DFT results

1. Ta3Cr3Ga5 (P63/mmc, #194): PBE formation energy from the elements 0.05 eV/atom
2. Ta2MoIn (Fm-3m, #225): PBEsol formation energy from the elements 0.23 eV/atom
3. In2GaP3 (Cm, #8): PBEsol formation energy from the elements -0.25 eV/atom
4. LuGaO3 (C2/m): SevenNet-l3i5 (machine-learned potential) formation energy from the elements -2.66 eV/atom
5. Mn2PtPdNi4 (Pmmm, #47): r2SCAN (remark: doubtful: it includes the strain energy of another functional's geometry) formation energy from the elements -0.28 eV/atom
6. WMoSe4 (P-6m2, #187): LDA formation energy from the elements -0.67 eV/atom
7. AuCu2Cl3 (P3m1): PBE (remark: doubtful: it includes the strain energy of another functional's geometry) formation energy from the elements -0.22 eV/atom
8. SrZrI2 (P-3m1, #164): r2SCAN (remark: doubtful: it includes the strain energy of another functional's geometry) formation energy from the elements -0.73 eV/atom
9. VSn2 (Fddd, #70): PBE formation energy from the elements -0.05 eV/atom
10. CsCl-type PdLi (Pm-3m, #221): MACE-MPA-0 (machine-learned potential) formation energy from the elements -0.43 eV/atom
11. MgZn3O4 (R3m, #160): PBEsol formation energy from the elements -1.78 eV/atom
12. Ir4SiGe (P-6m2, #187): MACE-MPA-0 (machine-learned potential) formation energy from the elements -0.14 eV/atom
13. CdHgZnS3 (P3m1, #156): PBE formation energy from the elements -0.49 eV/atom
14. Ti2CoCuSn2 (P3m1, #156): PBE formation energy from the elements -0.22 eV/atom
15. antiperovskite Sr3SnO (Pm-3m, #221): PBE formation energy from the elements -1.51 eV/atom
16. Li2Mg4CoAu (R-3m, #166): r2SCAN (remark: doubtful: it includes the strain energy of another functional's geometry) formation energy from the elements -0.13 eV/atom
17. Al4TeSeS2 (P3m1, #156): r2SCAN (remark: doubtful: it includes the strain energy of another functional's geometry) formation energy from the elements -0.78 eV/atom
18. AlBNAs (Pmm2): PBE (remark: doubtful: it includes the strain energy of another functional's geometry) formation energy from the elements -0.18 eV/atom
19. SnSb (P63/mmc): rSCAN formation energy from the elements 0.07 eV/atom
20. Nb2S5 (I4/mmm, #139): PBE (remark: doubtful: it includes the strain energy of another functional's geometry) formation energy from the elements -0.50 eV/atom
21. ZrHf4N5 (Immm, #71): PET-OMAD-S (machine-learned potential) formation energy from the elements -1.95 eV/atom
22. C15b Laves phase MgCu4Sn: MACE-MPA-0 (machine-learned potential) formation energy from the elements -0.12 eV/atom
23. MoWS3Se (P3m1): PBE+D3(BJ) formation energy from the elements -0.89 eV/atom
24. Na3Cl2F (I4/mmm, #139): PBE+D3(BJ) (remark: doubtful: it includes the strain energy of another functional's geometry) formation energy from the elements -2.17 eV/atom
25. Y11Co4Bi9 (Cmmm, #65): PBE formation energy from the elements -0.49 eV/atom
26. Zr2N (P42/mnm, #136): PBEsol formation energy from the elements -1.54 eV/atom
27. RuCoSi2 (P4/mmm, #123): PBEsol formation energy from the elements -0.60 eV/atom
28. W2MoO9 (Cmmm, #65): PBE formation energy from the elements -2.05 eV/atom
29. TaNbC2 (P-3m1): PBE formation energy from the elements -0.66 eV/atom
30. KLaSn2O6 (P4/mmm): PBEsol formation energy from the elements -2.02 eV/atom
31. GeSi9 (R3m, #160): r2SCAN+rVV10 (remark: doubtful: it includes the strain energy of another functional's geometry) formation energy from the elements 0.01 eV/atom
32. Ta2Nb2ZrMoN6 (P-6, #174): TPSS (remark: doubtful: it includes the strain energy of another functional's geometry) formation energy from the elements -1.14 eV/atom